Simulation summary

PET-MAD-S 1.6 (machine-learned potential) gives Al2GaInSb4 (space group P1, No. 1) (P1 order with 50% unlike pairs) a heat of formation of -0.24 eV per atom.
PW91 predicts that a 2D sheet of Ga2SeS (-1% uniaxial strain along a shortest lattice vector) (remark: doubtful) has a valence band maximum below the vacuum level of 5.96 eV.
rigid-ion Morse (force field) predicts that TiZrBa2O6 (space group P4/mmm, No. 123) (+2% uniaxial strain along [001]) has an atomic volume of 14.0 Å³ per atom.
SevenNet-0 (machine-learned potential) predicts that GaScYN3 (space group Imm2, No. 44) has an atomic volume of 12.2 Å³ per atom.